First-principles data

According to r²SCAN on r²SCAN+rVV10 geometries, a C atom (in C6H18N3Sn; bonded to 3 H and N; one of 6 alike) of the adsorbed product of the step N-H* + Sn(NMe2)4 → N-Sn(NMe2)3* + HNMe2 on NH<sub>2</sub>-terminated α-cristobalite SiO<sub>2</sub>(101) (4.9 NH<sub>2</sub>/nm²) (at a coverage of 0.61/nm²) (remark: one of several forms of this termination; the surface is metastable, as it has a lower form; the product may have lower forms) has a ground-state Bader charge of C of 0.39 e, a Q<sub>Bader</sub> of C (final state, incl. core-hole charge) of -0.76 e, a ΔN<sub>Bader</sub> of the adsorbate (core-hole state minus ground state, overestimates charge transfer) of 0.09 and a highest minus lowest initial-state C 1s core-level shift (CLS) among like atoms of 0.26 eV.